| Compound | Functional | Remark | Thermochemical threshold Eth(0 K) [eV] |
|---|---|---|---|
| dissociative electron capture by gaseous Ru(O)H to give RuO⁻ and atomic hydrogen | r2SCAN-D4//ωB97X-D3(BJ) | not checked against measurements | 1.55 |
| the gas-phase dissociative ionization e⁻ + MoOF4 → MoOF3 + F⁺ + 2 e⁻ | ωB97M-V//ωB97X-D3(BJ) | not checked against measurements | 21.69 |
| the gas-phase dissociative electron attachment e⁻ + AsCl2(SMe) → AsCl2⁻ + SMe | B2GP-PLYP-D3(BJ)//ωB97X-D3(BJ) | not checked against measurements; a ground state's spin is unsure | 0.78 |
| dissociative electron attachment to gas-phase MnCl yielding Cl⁻ and Mn | PBE0-D3(BJ)//ωB97X-D3(BJ) | not checked against measurements | 0.23 |
| gas-phase dissociative ionization e⁻ + InMe2(NCO) → InMe(NCO) + CH3⁺ + 2 e⁻ | ωB97M-V//ωB97X-D3(BJ) | not checked against measurements | 12.46 |
| the gas-phase dissociative ionization e⁻ + ZrCl(OH) → ZrCl + OH⁺ + 2 e⁻ | PBE0-D3(BJ)//ωB97X-D3(BJ) | not checked against measurements; a ground state's spin is unsure | 18.46 |
| gas-phase dissociative ionization e⁻ + Ta(CH2Ph)Cl4 → Ta(CH2Ph)Cl3 + Cl⁺ + 2 e⁻ | B2GP-PLYP-D3(BJ)//ωB97X-D3(BJ) | not checked against measurements | 16.79 |
| gas-phase dissociative electron attachment e⁻ + AlMe2(SH) → AlMe2⁻ + SH | CCSD(T)//ωB97X-D3(BJ) | not checked against measurements | 3.24 |